Formula; Symmetry; Functional; Remark; Formation energy from the elements [eV/atom]
cubic scandium gallium bromide ScGaBr6; Fm-3m; HSE06; -; -1.18
YGaF6; Fm-3m; r2SCAN; -; -3.67
cubic CdGa7 intermetallic; Fm-3m; MACE-MPA-0 (machine-learned potential); -; 0.02
IrCo4Ag; P3m1; MACE-MPA-0 (machine-learned potential); -; 0.19
orthorhombic lead cadmium mercury selenide PbCd2HgSe4; Ama2; PBEsol; -; -0.37
orthorhombic ordered Mg0.25Zn0.75Se0.25Te0.75; Amm2; r²SCAN+D4; doubtful: it includes the strain energy of another functional's geometry; -0.69
orthorhombic hafnium nickel silicide Hf2NiSi3; Fmmm; vdW-DF2; -; -0.35
tetragonal TiMnIrPd intermetallic; P42/mmc; r2SCAN; -; -0.65